Simulation summary

According to HSE06 on r²SCAN+rVV10 geometries, GaN (wurtzite), Sc content 50% of all cation sites, Sc in alternate (0001) layers only (relaxed lattice, Ga24Sc24N48 simulation cell) (remark: this method missed its lab check) has a computed band gap (counting any defect levels) of 3.47 eV.
According to HSE06 on r²SCAN+rVV10 geometries, wurtzite AlN alloyed with Lu at 8.33% of the cation sites (zero pressure, single Al44Lu4N48 SQS realization, uniform (no nucleation or domain walls) switching through the layered hexagonal structure) has a computed band gap (at the transition state) of 4.18 eV.